KPtO6I [P312]; DFT (PBEsol); second-order elastic constant C44 15.24 GPa; Poisson's ratio from the Hill-averaged bulk and shear moduli 0.296; polycrystalline longitudinal elastic wave velocity vl 4.162 km s⁻¹; transverse wave speed cT in a polycrystalline solid 2.241 km s⁻¹; Debye characteristic temperature from elastic data 298.2 K
CoGe4 [P3121]; SevenNet-0 (machine-learned potential); second-order elastic constant C44 23.35 GPa; Poisson's ratio from the Hill-averaged bulk and shear moduli 0.392; polycrystalline longitudinal elastic wave velocity vl 4.106 km s⁻¹; transverse wave speed cT in a polycrystalline solid 1.732 km s⁻¹; Debye characteristic temperature from elastic data 229.0 K
Tl5Ag [P4/mmm], lattice fixed to that of AgIn5; PET-OMAD-S (machine-learned potential); second-order elastic constant C44 17.32 GPa; Poisson's ratio from the Hill-averaged bulk and shear moduli 0.418; polycrystalline longitudinal elastic wave velocity vl 2.542 km s⁻¹; transverse wave speed cT in a polycrystalline solid 0.953 km s⁻¹; Debye characteristic temperature from elastic data 112.2 K
CdCoLa2Mg [P4/mmm]; MACE-MPA-0 (machine-learned potential); second-order elastic constant C44 18.11 GPa; Poisson's ratio from the Hill-averaged bulk and shear moduli 0.307; polycrystalline longitudinal elastic wave velocity vl 3.322 km s⁻¹; transverse wave speed cT in a polycrystalline solid 1.752 km s⁻¹; Debye characteristic temperature from elastic data 191.6 K
Ba5Bi2OSe [P4/mmm]; MACE-MPA-0 (machine-learned potential); second-order elastic constant C44 14.31 GPa; Poisson's ratio from the Hill-averaged bulk and shear moduli 0.256; polycrystalline longitudinal elastic wave velocity vl 3.054 km s⁻¹; transverse wave speed cT in a polycrystalline solid 1.749 km s⁻¹; Debye characteristic temperature from elastic data 170.4 K
IrZrLiSi [F-43m]; DFT (PBEsol); second-order elastic constant C44 103.9 GPa; Poisson's ratio from the Hill-averaged bulk and shear moduli 0.297; polycrystalline longitudinal elastic wave velocity vl 5.532 km s⁻¹; transverse wave speed cT in a polycrystalline solid 2.974 km s⁻¹; Debye characteristic temperature from elastic data 404.8 K
PtSrBa [P4/nmm]; PET-MAD-S 1.6 (machine-learned potential); second-order elastic constant C44 3.40 GPa; Poisson's ratio from the Hill-averaged bulk and shear moduli 0.397; polycrystalline longitudinal elastic wave velocity vl 2.457 km s⁻¹; transverse wave speed cT in a polycrystalline solid 1.014 km s⁻¹; Debye characteristic temperature from elastic data 105.8 K
VZn2Se4 [I-4]; MACE-MPA-0 (machine-learned potential); second-order elastic constant C44 18.64 GPa; Poisson's ratio from the Hill-averaged bulk and shear moduli 0.273; polycrystalline longitudinal elastic wave velocity vl 3.296 km s⁻¹; transverse wave speed cT in a polycrystalline solid 1.841 km s⁻¹; Debye characteristic temperature from elastic data 207.8 K
tetraarsenic triselenide [R-3m]; rev-vdW-DF2; second-order elastic constant C44 36.35 GPa; Poisson's ratio from the Hill-averaged bulk and shear moduli 0.243
GaCu3 [Pm-3m]; HISS; second-order elastic constant C44 85.23 GPa; Poisson's ratio from the Hill-averaged bulk and shear moduli 0.367; polycrystalline longitudinal elastic wave velocity vl 4.519 km s⁻¹; transverse wave speed cT in a polycrystalline solid 2.069 km s⁻¹; Debye characteristic temperature from elastic data 299.4 K
Ni2FeMg5O8 [P4/mmm]; MACE-MPA-0 (machine-learned potential) (remark: not the ground state); second-order elastic constant C44 97.09 GPa; Poisson's ratio from the Hill-averaged bulk and shear moduli 0.245; polycrystalline longitudinal elastic wave velocity vl 7.461 km s⁻¹; transverse wave speed cT in a polycrystalline solid 4.336 km s⁻¹; Debye characteristic temperature from elastic data 668.5 K
TiY3O [Pm-3m]; DFT (PBEsol); second-order elastic constant C44 56.81 GPa; largest single-site spin moment (m_max) 0.379 μ_B; Poisson's ratio from the Hill-averaged bulk and shear moduli 0.264; polycrystalline longitudinal elastic wave velocity vl 4.988 km s⁻¹; transverse wave speed cT in a polycrystalline solid 2.825 km s⁻¹; Debye characteristic temperature from elastic data 339.6 K
Hf3YN4 [P63/mmc]; PET-OMAD-S (machine-learned potential); second-order elastic constant C44 166.1 GPa; Poisson's ratio from the Hill-averaged bulk and shear moduli 0.231; polycrystalline longitudinal elastic wave velocity vl 6.023 km s⁻¹; transverse wave speed cT in a polycrystalline solid 3.561 km s⁻¹; Debye characteristic temperature from elastic data 513.6 K
MgGeF6 [P-31c]; SevenNet-0 (machine-learned potential); second-order elastic constant C44 44.96 GPa; Poisson's ratio from the Hill-averaged bulk and shear moduli 0.156; polycrystalline longitudinal elastic wave velocity vl 4.879 km s⁻¹; transverse wave speed cT in a polycrystalline solid 3.114 km s⁻¹; Debye characteristic temperature from elastic data 443.3 K
CaTiN2 [I-42d]; MACE-MPA-0 (machine-learned potential) (remark: doubtful: the cell is unstable against strain in DFT); second-order elastic constant C44 57.93 GPa; Poisson's ratio from the Hill-averaged bulk and shear moduli 0.354; polycrystalline longitudinal elastic wave velocity vl 6.467 km s⁻¹; transverse wave speed cT in a polycrystalline solid 3.075 km s⁻¹; Debye characteristic temperature from elastic data 419.6 K
zinc telluride [R3m]; Stillinger-Weber (force field); second-order elastic constant C44 18.50 GPa; Poisson's ratio from the Hill-averaged bulk and shear moduli 0.327; polycrystalline longitudinal elastic wave velocity vl 3.719 km s⁻¹; transverse wave speed cT in a polycrystalline solid 1.888 km s⁻¹; Debye characteristic temperature from elastic data 206.5 K; vs experiment: ZnTe (F-43m): Poisson's ratio 0.31, longitudinal speed of sound 3.8 km/s (298 K), Debye temperature 222 K
Hf4AlC2As [P-6m2]; MACE-MPA-0 (machine-learned potential); second-order elastic constant C44 108.5 GPa; Poisson's ratio from the Hill-averaged bulk and shear moduli 0.243; polycrystalline longitudinal elastic wave velocity vl 5.004 km s⁻¹; transverse wave speed cT in a polycrystalline solid 2.914 km s⁻¹; Debye characteristic temperature from elastic data 380.0 K
Sn2AuCu9 [P4/mmm]; PET-OMat-S (machine-learned potential); second-order elastic constant C44 50.71 GPa; Poisson's ratio from the Hill-averaged bulk and shear moduli 0.365; polycrystalline longitudinal elastic wave velocity vl 4.063 km s⁻¹; transverse wave speed cT in a polycrystalline solid 1.875 km s⁻¹; Debye characteristic temperature from elastic data 260.2 K
Ba2SrCl6 [P-62m], on the lattice of Ba2SrBr6; DFT (PBEsol); second-order elastic constant C44 8.88 GPa
Au12InSn2 [I4/m]; PET-OMAD-S (machine-learned potential); second-order elastic constant C44 20.27 GPa; Poisson's ratio from the Hill-averaged bulk and shear moduli 0.442; polycrystalline longitudinal elastic wave velocity vl 3.010 km s⁻¹; transverse wave speed cT in a polycrystalline solid 0.972 km s⁻¹; Debye characteristic temperature from elastic data 125.8 K
GaMoZrC [P3m1]; MACE-MPA-0 (machine-learned potential); second-order elastic constant C44 72.14 GPa; Poisson's ratio from the Hill-averaged bulk and shear moduli 0.283; polycrystalline longitudinal elastic wave velocity vl 5.300 km s⁻¹; transverse wave speed cT in a polycrystalline solid 2.914 km s⁻¹; Debye characteristic temperature from elastic data 393.1 K
Al2Co8TiW [P3m1]; PET-OMat-S (machine-learned potential); second-order elastic constant C44 54.50 GPa; Poisson's ratio from the Hill-averaged bulk and shear moduli 0.317; polycrystalline longitudinal elastic wave velocity vl 5.612 km s⁻¹; transverse wave speed cT in a polycrystalline solid 2.903 km s⁻¹; Debye characteristic temperature from elastic data 422.3 K
Mo2Pb2NO5 [P4/mmm]; MACE-MPA-0 (machine-learned potential); second-order elastic constant C44 50.14 GPa; Poisson's ratio from the Hill-averaged bulk and shear moduli 0.367; polycrystalline longitudinal elastic wave velocity vl 5.068 km s⁻¹; transverse wave speed cT in a polycrystalline solid 2.322 km s⁻¹; Debye characteristic temperature from elastic data 325.4 K
Pt6Ni2Co3Rh [I4/mmm]; DFT (r2SCAN) (remark: doubtful); second-order elastic constant C44 126.1 GPa; Poisson's ratio from the Hill-averaged bulk and shear moduli 0.298; polycrystalline longitudinal elastic wave velocity vl 4.845 km s⁻¹; transverse wave speed cT in a polycrystalline solid 2.600 km s⁻¹; Debye characteristic temperature from elastic data 362.5 K